Simulation summary

According to r2SCAN meta-GGA, Hf4TiZn5 (P4/mmm) (remark: metallic, and in good metals electrons carry most of the heat) has a bulk over shear modulus of 2.25, a longitudinal sound speed of 4.32 km/s, a transverse sound speed of 2.28 km/s, a mean sound speed of 2.55 km/s, a Debye temperature of 294 K and a minimum lattice thermal conductivity of 0.74 W/(m K).